## tetragonal aluminium arsenide (AlAs) in P42/mnm, Se dopant on an As site (Se_As), 1 out of 16
HSE results
calculated largest energy gap near the Fermi level: 1.937 eV
calculated highest occupied to lowest unoccupied eigenvalue gap: 0.000 eV
expt.: undoped AlAs (F-43m): band gap = 2.16 eV (298 K)

## Y3PdIn2Al3 in P-62m, (10-10) surface, 12.3 Å film
HISS results
near-Fermi-level density of states (DOS, window half-width ≈ 0.2 eV): 0.465 states/eV per atom

## monoclinic Ba2CuSi2O7, neutral Ar in an interstitial position (Ar_i), 24 atoms/cell
PBEsol+SOC results
M_tot per cell: 1.996 μB
maximum local spin moment: 0.593 μB
maximum magnitude of the site-projected orbital moment: 0.140 μB

## tetragonal TiNbMoGa in P4mm
optB86b-vdW results
near-Fermi-level density of states (DOS, window half-width ≈ 0.4 eV): 0.542 states/eV per atom

## orthorhombic Ca2MgO3(001) in Immm, t_film = 9.8 Å
HSEsol results
calculated minimum direct energy gap: 3.219 eV

## WMo4Ge10 in Fmmm
r²SCAN results
a-axis lattice constant: 4.696 Å
b-axis lattice constant: 8.188 Å
lattice constant c: 23.48 Å
volumetric mass density: 9.522 g/cm³
mean nearest-neighbour distance: 2.664 Å
minimum atomic pair distance r_min: 2.647 Å

## monoclinic Ag4TeSe3S2 in Cm
GGA-PBEsol results
near-Fermi-level density of states (DOS, window half-width ≈ 0.4 eV): 0.383 states/eV per atom
enthalpy of mixing ΔH_mix from the C2/m end members Ag2Te2S and Ag2Se2S: -5.813 meV atom⁻¹

## orthorhombic In2CrTeO8 in Cmmm
HSE results
magnetic moment per atom: 0.17 μB per atom

## monoclinic CaIn3Bi2(100) in C2/c, t_film = 10.6 Å
GGA-PBEsol results
work function: 4.06 eV

## chalcopyrite CGSe in I-42d, As dopant on a Se site (As_Se), 1 out of 16
HSE results
calculated largest energy gap near the Fermi level: 1.188 eV
calculated highest occupied to lowest unoccupied eigenvalue gap: 0.000 eV
expt.: undoped CuGaSe2 (I-42d): band gap = 1.68 eV (bulk)

## Ta6W6S12SbTe11 in P31m
HSE06+D3(BJ) results
near-Fermi-level density of states (DOS, window half-width ≈ 0.4 eV): 0.404 states/eV per atom

## Mg2BN2Br in C2/c, (010) surface, 9.9 Å film
LDA results
electron affinity χ: 3.12 eV